Computed values

When V6CN5 (space group Amm2) (keeping the Ta6CN5 lattice) is calculated with r2SCAN, the density of states within about 0.4 eV of the Fermi level is 0.315 states/eV per atom.
When LaCuSi3 (space group Fmm2) is calculated with rMS-RPBEl, the density of states within about 0.4 eV of the Fermi level is 0.377 states/eV per atom.
We ran r2SCAN on Sc2ZrGaC (space group P4/mmm) and found that its density of states within about 0.4 eV of the Fermi level is 0.378 states/eV per atom.
We ran PBEsol on La3Ni2Au2 (space group C2/m) and found that its density of states within about 0.4 eV of the Fermi level is 0.748 states/eV per atom.